First-principles data

Cu2Se3 [#63], +2.4% (010) biaxial strain, out-of-plane dimension fixed by r2SCAN+rVV10 → D(E) averaged from about 0.2 eV below to about 0.2 eV above E_F 0.507 states/eV per atom, energy relative to the unstrained structure 6.586 meV atom⁻¹, mean in-plane stress σ_∥ (positive = tensile) 2.038 GPa